Compound  Space group  System  Functional  Remark  Result  experiment
FePtNi2  P4mm  -  MACE-MPA-0 (machine-learned potential)  -  formation energy -0.08 eV/atom  -
ordered Si0.5Sn0.5  P-6m2  -  HSE06@PBE  -  calculated direct gap Eg,dir 0.504 eV  -
Cs3TbV2O8  P21/m  -  PBE+U  -  V/N 20.1 Å3/atom  -
YScGaN3  P3m1  -  DFT (PBE)  -  V/N 11.9 Å3/atom  -
YLuAl2O6  P-3m1  (10-10) plane strained biaxially by -2%  DFT (r2SCAN)  -  V/N 11.3 Å3/atom  -
Cs2LiInCl6  P4/mmm  -  DFT (PBE)  -  calculated bandgap energy 0.94 eV  -
HfGeO4  P-4m2  -  PBE+U  without LO-TO splitting  highest-frequency Γ mode without LO–TO splitting 699 cm-1  -
MnCoN  Pnma  -  DFT (PBEsol)  -  V/N 8.7 Å3/atom  -
Cu3TaSe3S  R3m  -  revPBE  -  calculated bandgap energy 1.67 eV  -
spinel MgFe2O4  -  -  DFT (PBE)  not the ground state  magnetic moment 1.33 μ_B/atom  saturation moment per atom = 0.157 μB (spinel, extrapolated to 0 K)
Ca3Al  Fm-3m  -  DFT-LDA  -  formation energy -0.06 eV/atom  -
NaBiTi2O6  R3  -0.8% uniaxial strain along [0001]  DFT (r2SCAN)  -  unit-cell edge length a 5.468 Å; unit-cell edge length c 13.54 Å; volumetric mass density 6.021 g/cm3; average nearest-neighbor distance 1.966 Å; minimum distance from Na to its nearest neighbors 2.441 Å; longest Na–X distance (X = first-shell neighbor) 2.507 Å  unstrained Na0.5Bi0.5TiO3 (alloy, rhombohedral perovskite, R3c): density = 6.01 g/cm³ (ceramic, X-ray density, powder XRD Rietveld)
C14 NbFe2  -  (0001)-plane biaxial strain: -4.5%, cell clamped out of plane  DFT (PBEsol)  -  DOS within ~0.4 eV of EF 1.196 states/eV per atom; spin polarization near the Fermi level 4.86 %; maximum local spin moment 0.520 μ_B; strain energy per atom 112.1 meV per atom; average in-plane stress (tensile positive) -35.77 GPa  -
Si2Ni  Fm-3m  -  RPBE  -  formation energy -0.29 eV/atom  formation enthalpy = -0.321 eV/atom (298 K)
GeSiO4  Fmmm  at 8 GPa  rigid-ion Morse (force field)  -  V/N 18.3 Å3/atom  -
TaMo3S8  Pmm2  -0.8% uniaxial strain along [001]  GFN1-xTB (tight binding)  doubtful: it relaxed to a cell whose proportions differ from the given one's by over 8%  DOS within ~0.4 eV of EF 0.295 states/eV per atom; strain energy per atom 0.521 meV per atom; tension-positive uniaxial stress -1.180 GPa  -